Task: estimate the DFT-r2SCAN result for Mg₃Hg₂Ga [Pmma, #51].
Answer: least plasma energy over polarisations 7.85 eV

Q: What does DFT-PBEsol give for CaMgTl₂ [Fm3̄m, #225] (wavelength: 555, thickness: 10)?
A: The least plasma energy over polarisations is 5.14 eV, the ratio of the second-greatest to the greatest of the three principal plasma energies is 1, the reflectance at 555 nm is 76 %, the plasmonic quality −ε1/ε2 at 555 nm is 1.89, the lightness L* is 88 and the redness a* is 4.

Task: estimate the r²SCAN+rVV10 result for Rb₂Te₇ [P4/m, #83].
Answer: least plasma energy over polarisations 1.69 eV, share of sunlight that a flat surface absorbs 27 %, plasmonic quality −ε1/ε2 at 1064 nm 5.11, reflectance at 1064 nm 88 %, transmittance of daylight through a film 10 nm thick 71 % and contrast of the reflectance between polarisations at 1064 nm 21 points

Q: What does DFT-PBE give for ZrCu₂ [I4/mmm, #139] (wavelength: 633, thickness: 10)?
A: The least plasma energy over polarisations is 1.85 eV, the energy of the lowest plasmon is 12.59 eV, the width of the clear window above the lowest plasmon is 0.00 eV, the reflectance at 633 nm is 57 %, the plasmonic quality −ε1/ε2 at 633 nm is 0.20 and the lightness L* is 78.

Q: What does r²SCAN+rVV10 give for In₂MoS₂ [P3m1, #156] (wavelength: 633, thickness: 10)?
A: The least plasma energy over polarisations is 0.24 eV, the ratio of the second-greatest to the greatest of the three principal plasma energies is 1, the reflectance at 633 nm is 69 %, the plasmonic quality −ε1/ε2 at 633 nm is 1.15, the lightness L* is 78 and the redness a* is 13.

Q: What does DFT-r2SCAN give for NaCu₂S₂ [R3m, #160] (wavelength: 633, thickness: 10)?
A: The least plasma energy over polarisations is 1.01 eV, the ratio of the second-greatest to the greatest of the three principal plasma energies is 1, the width of the clear window above the lowest plasmon is 0.15 eV, the reflectance at 633 nm is 7 %, the plasmonic quality −ε1/ε2 at 633 nm is 0.00 and the lightness L* is 42.

Task: estimate the DFT-r2SCAN result for BaSrCu₂Si₂ [P3̄m1, #164] (wavelength: 633, thickness: 10).
Answer: least plasma energy over polarisations 1.33 eV, ratio of the second-greatest to the greatest of the three principal plasma energies 1, width of the clear window above the lowest plasmon 0.00 eV, reflectance at 633 nm 61 %, plasmonic quality −ε1/ε2 at 633 nm 0.48 and lightness L* 82

Q: What does DFT-PBEsol give for BaIn₂Pb₂ [I4/mmm, #139] (wavelength: 300, thickness: 10)?
A: The least plasma energy over polarisations is 4.18 eV, the reflectance at 300 nm is 69 %, the plasmonic quality −ε1/ε2 at 300 nm is 1.27, the lightness L* is 83, the redness a* is 0.00 and the yellowness b* is -1.

Q: What does DFT-PBE give for Zr₂Cu [I4/mmm, #139] (wavelength: 633, thickness: 10)?
A: The least plasma energy over polarisations is 3.59 eV, the energy of the lowest plasmon is 14.56 eV, the reflectance at 633 nm is 58 %, the plasmonic quality −ε1/ε2 at 633 nm is 0.00, the lightness L* is 84 and the redness a* is -6.

Task: estimate the DFT-PBEsol result for MgSn [P4/mmm] (wavelength: 532, thickness: 10).
Answer: least plasma energy over polarisations 8.08 eV, reflectance at 532 nm 78 %, plasmonic quality −ε1/ε2 at 532 nm 1.42, lightness L* 90, redness a* -2 and yellowness b* 5

Q: What does DFT-r2SCAN give for MgAuAl [F-43m]?
A: The least plasma energy over polarisations is 7.78 eV, the share of sunlight that a flat surface absorbs is 19 %, the plasmonic quality −ε1/ε2 at 633 nm is 3.38, the reflectance at 633 nm is 88 % and the transmittance of daylight through a film 10 nm thick is 51 %.

Task: estimate the DFT-PBEsol result for SrMg7P [I4mm] (wavelength: 532, thickness: 10).
Answer: least plasma energy over polarisations 2.38 eV, ratio of the second-greatest to the greatest of the three principal plasma energies 1, reflectance at 532 nm 73 %, plasmonic quality −ε1/ε2 at 532 nm 1.31, lightness L* 89 and redness a* 1